DFT results

PET-OMat-S (machine-learned potential) predicts that WNb2AlC2 (P3m1) has a Hill-averaged shear modulus GH of 112.4 GPa, a Hill Young's modulus EH of 284.6 GPa, a c11 of 340.7 GPa, a c12 of 111.0 GPa, a c13 of 153.8 GPa and a c33 of 308.9 GPa.

PET-OMAD-S (machine-learned potential) gives rhombohedral In5As2Sb3 (R3m, no. 160) a Hill-averaged shear modulus GH of 21.06 GPa, a Hill Young's modulus EH of 54.80 GPa, a c11 of 77.62 GPa, a c12 of 30.58 GPa, a c13 of 28.65 GPa and a c33 of 82.01 GPa.

SevenNet-l3i5 (machine-learned potential) predicts that Ta3W2Co (P4/mmm) has a Hill-averaged shear modulus GH of 53.00 GPa, a Hill Young's modulus EH of 148.4 GPa, a c11 of 299.4 GPa, a c12 of 222.0 GPa, a c13 of 219.3 GPa and a c33 of 304.7 GPa.

MACE-MPA-0 (machine-learned potential) predicts that orthorhombic NiIr2Sc3 (Cmmm, no. 65) has a Hill-averaged shear modulus GH of 56.28 GPa, a Hill Young's modulus EH of 149.4 GPa, a νH of 0.327, a polycrystalline P-wave velocity of 4.765 km/s, a polycrystalline transverse sound velocity of 2.416 km/s and a Debye temperature from elastic constants of 316.1 K.

PET-OMAD-S (machine-learned potential) gives orthorhombic SnAgSr (Imm2, no. 44) a Hill-averaged shear modulus GH of 26.67 GPa, a Hill Young's modulus EH of 67.12 GPa, a νH of 0.258, a polycrystalline P-wave velocity of 3.509 km/s, a polycrystalline transverse sound velocity of 2.003 km/s and a Debye temperature from elastic constants of 223.2 K.

PBEsol gives monoclinic TlAsF4 (C2, no. 5) a Hill-averaged shear modulus GH of 5.02 GPa, a Hill Young's modulus EH of 13.40 GPa, a νH of 0.334, a polycrystalline P-wave velocity of 1.965 km/s and a polycrystalline transverse sound velocity of 0.982 km/s.

PET-MAD-S 1.6 (machine-learned potential) predicts that Zr4C3N (P4/mmm) has a Hill-averaged shear modulus GH of 157.6 GPa, a Hill Young's modulus EH of 379.3 GPa, a c11 of 412.0 GPa, a c12 of 143.6 GPa, a c13 of 84.97 GPa and a c33 of 467.6 GPa.

Stillinger-Weber (force field) predicts that CdHg3SeS2Te (Cm) has a Hill-averaged shear modulus GH of 22.22 GPa, a Hill Young's modulus EH of 58.83 GPa, a highest Γ-point phonon frequency of the simulation cell of 342.4 cm⁻¹, a mixing energy relative to CdHg3Se3Te and CdHg3S3Te in the R3m structure of 1.262 meV per atom, a νH of 0.324 and a polycrystalline P-wave velocity of 3.405 km/s.